* ScNi2YO6 in R3, no. 146: r²SCAN maximum atomic magnetic moment μ_max 1.40 μB, magnetization 0.22 T, magnetic energy difference ΔE = E_other − EFM (lowest-energy other order) 2 meV per magnetic atom
* HfBe2F8 in I-4, no. 82, temperature: 300: Boltzmann equation in PET-MAD, on a structure that the potential relaxed and DFT didn't mean lattice thermal conductivity κL at 300 K (BTE, machine learning potential) 7.64 W/m·K, lattice contribution to the thermal conductivity at 300 K, maximum over all directions (Boltzmann transport, machine-learnt potential) 8.53 W/m·K, phonon thermal conductivity κph in the direction where it is lowest, from the Boltzmann equation with an ML potential at 300 K 5.86 W/m·K, anisotropy factor κ_lat(max)/κ_lat(min) at T = 300 K from the BTE with MLIP force constants 1.45, MLIP-BTE average κ_lat at 300 K with no isotope scattering 7.65 W/m·K, average fractional linewidth Γ/ω at T = 300 K from the phonon BTE with an ML potential 1.8 %